(N2H6)(C2O2N8) (#2) | r²SCAN+rVV10 | pressure coefficient of the band gap dE_g/dP: -122 meV/GPa | calculated V(dE_g/dV): 2.39 eV | calculated volume deformation potential of the minimum direct band gap: 2.15 eV | bulk modulus of elasticity: 19.5 GPa
Li16Ta2ON8 (R-3) | DFT (r2SCAN) | pressure coefficient of the band gap dE_g/dP: 7.5 meV/GPa | calculated V(dE_g/dV): -0.65 eV | calculated volume deformation potential of the minimum direct band gap: -0.75 eV | bulk modulus of elasticity: 87.6 GPa